DFT results

Calculations on B2CaLi4O6 [Pnnm, orthorhombic] with r2SCAN meta-GGA yield a ΔEf of -2.63 eV per atom. Calculations on pyrazine (C4H4N2) with r2SCAN+rVV10 yield a ΔEf of 0.06 eV per atom. With r2SCAN meta-GGA, we obtain for Ga2Mn [P4/mmm, tetragonal] a ΔEf of -0.16 eV per atom. With r2SCAN meta-GGA, we obtain for As2MoNi4 [P4_2/mnm, tetragonal] a ΔEf of -0.12 eV per atom. With r2SCAN+U, we obtain for CrO6PdTi [P4_2nm, tetragonal] a ΔEf of -1.94 eV per atom. Calculations on MnPbRh2 [Fm-3m, cubic] with r2SCAN meta-GGA yield a ΔEf of -0.28 eV per atom. With r2SCAN+U, we obtain for Ba2CoO4 [P2_1/c, monoclinic] a ΔEf of -2.26 eV per atom. Calculations on AsNTi3 [Cmcm, orthorhombic] with r2SCAN meta-GGA yield a ΔEf of -1.40 eV per atom. Experimentally, Co (β, fcc, Fm-3m) has a formation enthalpy of 0.11 kcal/mol (298 K, relative to α hexagonal Co). Calculations on bcc cobalt with r2SCAN meta-GGA yield a ΔEf of -0.01 eV per atom. With r2SCAN meta-GGA, we obtain for LaMn2P2 [I4/mmm, tetragonal] a ΔEf of -1.05 eV per atom. With r2SCAN+rVV10, we obtain for orthorhombic lithium magnesium nitride a ΔEf of -0.81 eV per atom. With r2SCAN meta-GGA, we obtain for Ge4NaPt6 [P-6m2, hexagonal] a ΔEf of -0.49 eV per atom. In experiments on Al2O3 (R-3c), the formation enthalpy is -1675.7 kJ/mol (corundum, 298 K, internally consistent dataset, optimised value). Calculations on corundum (aluminium oxide) with r2SCAN meta-GGA yield a ΔEf of -3.33 eV per atom. Calculations on CoGaMn [P-3m1, trigonal] with r2SCAN meta-GGA yield a ΔEf of -0.23 eV per atom. Calculations on GeNSr [P4/nmm, tetragonal] with r2SCAN meta-GGA yield a ΔEf of -0.68 eV per atom. With r2SCAN meta-GGA, we obtain for AuCs3Sn4 [Pmmn, orthorhombic] a ΔEf of -0.43 eV per atom. Calculations on Al2Mg2S2Se3 [P-3m1, trigonal] with r2SCAN meta-GGA yield a ΔEf of -1.32 eV per atom. Experimentally, Na2W2O7 (Cmce) has a formation enthalpy of -2401 kJ/mol. Calculations on sodium ditungstate (Na2W2O7) [Cmc2_1, orthorhombic] with r2SCAN meta-GGA yield a ΔEf of -2.33 eV per atom. With r2SCAN+rVV10, we obtain for SrBe2N2 [I4/mcm] a ΔEf of -1.27 eV per atom. Calculations on Ca4O11Ti4 [P1, triclinic] with r2SCAN meta-GGA yield a ΔEf of -3.30 eV per atom. Calculations on Co2Si3 [Pcca, orthorhombic] with r2SCAN meta-GGA yield a ΔEf of -0.19 eV per atom. Calculations on TiNb2C3 [C2/m] with r2SCAN meta-GGA yield a ΔEf of -0.78 eV per atom. Calculations on stannite Cu2CdSnS4 [I-42m] with r2SCAN meta-GGA yield a ΔEf of -0.53 eV per atom. Calculations on AlGeTe3 [P-31m] with r2SCAN+rVV10 yield a ΔEf of -0.29 eV per atom. With HSE06+D3, we obtain for Cd2Se3Zn [Cmc2_1, orthorhombic] a ΔEf of -0.73 eV per atom. With r2SCAN+U, we obtain for Fe5O8Si [R3m, rhombohedral] a ΔEf of -1.89 eV per atom. Calculations on Fe3NiSi [R-3m] with r2SCAN meta-GGA yield a ΔEf of -0.24 eV per atom. Calculations on HfTe [P-6m2] with r2SCAN meta-GGA yield a ΔEf of -0.77 eV per atom. Calculations on AsGe2P3Zn2 [C2, monoclinic] with r2SCAN meta-GGA yield a ΔEf of -0.27 eV per atom. With r2SCAN meta-GGA, we obtain for Sc4SeS3 [Cmmm] a ΔEf of -2.04 eV per atom. Experimentally, KTcO4 (I41/a) has a formation enthalpy of -1035.1 kJ/mol (298 K). With r2SCAN+rVV10, we obtain for KTcO4 [P21/c] a ΔEf of -1.83 eV per atom. Calculations on Cs3Au [C2/m] with optB86b-vdW yield a ΔEf of -0.17 eV per atom.